| Compound | Space group | System | Method | Remark | Mean distance from Mn to its 8 nearest neighbours [Å] |
|---|---|---|---|---|---|
| orthorhombic Ti4MnCr | Cmmm | superlattice with a 1 + 1 repeat | r²SCAN | - | 2.569 |
| Mn3Fe3Ge2 | Pmmn | 2 + 2 superlattice | GGA-PBEsol | doubtful | 2.451 |